Simulation summary

Crystal & Symmetry & System & Functional & Computed smallest direct gap [eV] \\
\hline
K$_4$AgAuBi$_2$ & C2/m, No. 12 & +1% (100) biaxial strain, out-of-plane dimension fixed & DFT (PBEsol) & 1.057 \\
InAlB$_2$N$_4$ & Pm, No. 6 & - & PBE0 & 2.717 \\